| crystal | space group | expt. | functional | remark | net moment [μB per atom] |
|---|---|---|---|---|---|
| orthorhombic LiCoCrF6 | Cmmm, no. 65 | - | r2SCAN+U | - | 0.00 |
| hexagonal ZrCdZn | P63/mmc, no. 194 | - | DFT (PBEsol) | - | 0.00 |
| NaEuOs4P4 | P4/mmm | - | DFT (r2SCAN) | - | 0.00 |
| triclinic Rb5BiO5 | P1, no. 1 | - | DFT (r2SCAN) | - | 0.00 |
| hexagonal NH4NiCl3 | P63, no. 173 | - | DFT (r2SCAN) | - | 0.00 |
| orthorhombic PbLuO2Br | Cmcm, no. 63 | - | r2SCAN+rVV10 | - | 0.00 |
| monoclinic LiCu3Tc2O6 | C2/m, no. 12 | - | DFT (r2SCAN) | - | 0.00 |
| monoclinic NaVWO6 | Cm, no. 8 | - | DFT (PBEsol) | - | 0.00 |
| orthorhombic TiRh | Cmmm, no. 65 | - | DFT (r2SCAN) | - | 0.00 |
| Cs2HgPtCl6 | I4/mmm | - | DFT (r2SCAN) | - | 0.00 |
| monoclinic LiAlSi2N4 | Pc, no. 7 | - | DFT (r2SCAN) | - | 0.00 |
| tetragonal Li2CrSiN4 | I-4, no. 82 | - | DFT (r2SCAN) | - | 0.00 |
| orthorhombic WRuB2 | Imm2, no. 44 | - | DFT (r2SCAN) | - | 0.00 |
| MnP-type NiSi | Pnma, no. 62 | - | DFT (r2SCAN) | - | 0.00 |
| monoclinic CsBi2BS5 | P21/m, no. 11 | - | r2SCAN+rVV10 | - | 0.00 |
| NiFe2O4 | P-1 | NiFe2O4 (spinel, Fd-3m): saturation moment per atom 0.329 μB (low temperature) | r2SCAN+U | - | 0.00 |
| rhombohedral CsMgH3 | R-3m, no. 166 | - | DFT (r2SCAN) | - | 0.00 |
| monoclinic Cs2NaTiF6 | C2/m, no. 12 | - | r2SCAN+U | the magnetic order is undecided | 0.10 |
| orthorhombic Mo3BC | Cmcm, no. 63 | - | DFT (r2SCAN) | - | 0.00 |
| tetragonal BaSi3 | I4/mmm, no. 139 | - | DFT (r2SCAN) | - | 0.00 |
| triclinic Na2Ag2F13 | P1, no. 1 | - | DFT (r2SCAN) | - | 0.06 |
| rhombohedral Co3Ni3Pt2 | R-3m, no. 166 | - | DFT (PBE) | - | 1.04 |
| Ca2FeAlO5 | Ima2 | - | DFT (r2SCAN) | - | 0.00 |
| monoclinic AgPdO2 | P2/m, no. 10 | - | r2SCAN+rVV10 | - | 0.00 |
| monoclinic Na3BS3 | C2/c, no. 15 | - | DFT (r2SCAN) | - | 0.00 |
| rhombohedral Sr2YTaO6 | R-3, no. 148 | - | hybrid DFT (HSE06) | - | 0.00 |
| cubic LuAu2Zn | Fm-3m, no. 225 | - | DFT (r2SCAN) | - | 0.00 |
| LiBF4 | Cmcm | - | DFT (r2SCAN) | - | 0.00 |
| Li4MoTc2O12 | Pnma | - | DFT (r2SCAN) | - | 0.00 |
| monoclinic BaSe11O23 | Pc, no. 7 | - | r2SCAN+rVV10 | - | 0.00 |
| monoclinic SrFeVO5 | C2/c, no. 15 | - | r2SCAN+U | - | 0.00 |
| CsPt4Si4 | I4/m | - | DFT (r2SCAN) | - | 0.00 |